Within scalar-relativistic ωB97M-V, the isolated neutral O–In diatomic system (lowest electronic state found, relative to the separated-atom limit) (remark: not checked against measurements) is found to have an interaction energy (0.5 Å apart) of 800.7 eV, an interaction energy (0.6 Å apart) of 443.9 eV, an interaction energy (0.7 Å apart) of 257.8 eV, an interaction energy (0.8 Å apart) of 155.6 eV, an interaction energy (0.9 Å apart) of 96.35 eV and an interaction energy (1 Å apart) of 60.34 eV.
VBr3 (R-3) was studied in rev-vdW-DF2 (remark: open d shells are described poorly without a U), where its shortest Br-V distance equals 2.530 Å.
Tricarbonyl(1,3-cyclohexadiene)ruthenium adsorbed on a-HfO2 with an OH site density of 6.7 sites/nm² (1.19 nm² surface unit cell) was studied in r²SCAN+rVV10 (remark: one patch of a glass that a learned potential made), where its change in the cell's dipole moment on adsorption (positive if its positive end points outward) equals -0.28 e Å, its zero-point correction to the adsorption energy equals 0.02 eV and its harmonic entropy of adsorption (250 °C, 1 bar) equals -191 J/(mol K).
An In atom (bonded to 6 O; 2.04 Å from the defect) at an O vacancy (charge +2; the missing O was bonded to 1 In and 3 Ga; nearest metals In at 2.0 Å, Ga at 2.3 Å, Ga at 2.5 Å, Ga at 2.6 Å and Ga at 2.9 Å) in In-Ga-O in the amorphous phase (In:Ga at. ratio 1:1) was studied in LAK on r²SCAN geometries (remark: such values missed their lab check, which had only other elements; a learned potential made the glass), where its quadrupole coupling C_Q of ¹¹⁵In equals -209 MHz.
Within transition-state theory on r²SCAN+rVV10, (cyclopentadienyl)tris(dimethylamido)hafnium adsorbed on a full inhibitor layer of 3-hexyne (bound by hexyne → C6H9* + ½ H2; 3.4 per nm²), less one molecule per cell, on bare W(110) (1.48 nm² cell, gas at 10 Pa) (remark: not checked against measurements; with estimated vibrations) is found to have a log10 of the equilibrium fractional coverage by the intact molecule, ignoring reactions (250 °C) of -5.5.
the aqueous cleavage of the Si-O bond of Si(CH=CH2)(OH)2-OSiH3 (a cluster model of a low-k film or a silane's monolayer) by HF2⁻ (3 added explicit waters, c(etchant) = 1 mol/L, along the associative path) was studied in ωB97M-V/SMD//B3LYP-D4 (remark: this method missed its lab check), where its electronic energy of the reactant complex relative to the separated reactants equals -48.4 kJ/mol, its electronic energy of the first transition state relative to the separated reactants (Si-F forms) equals -23.1 kJ/mol, its electronic energy of the intermediate relative to the separated reactants (adduct) equals -37.1 kJ/mol, its electronic energy of the second transition state relative to the separated reactants (Si-O breaks and H transfer) equals -23.6 kJ/mol and its electronic energy of the product complex relative to the separated reactants equals -61.1 kJ/mol.
Within HSE06, an N vacancy near the Si3N4/GaN interface, polar faces of GaN (6.0 Å into GaN from interface 2, N-face GaN (000-1) / Si3N4, 4-fold Ga coordination) (remark: one site in one model) is found to have a net spin moment (charge state +3) of 0.00 μB and a shortest distance across the vacancy, Ga-Ga (charge state +3) of 3.87 Å.
Within HSE06 ΔSCF on r²SCAN geometries, an O atom (neighbours Zn at 1.93 Å (which has 4 O), Zn at 1.96 Å (4 O), Zn at 2.01 Å (4 O), In at 2.22 Å (6 O)) in In-Zn-O in the amorphous phase (In:Zn at. ratio 1:1) (quenched, defect-free, sample ID 3) (remark: not checked against measurements; a learned potential made the glass) is found to have a core-level O 1s binding-energy shift (relative to its element's mean in the defect-free film) of -0.18 eV.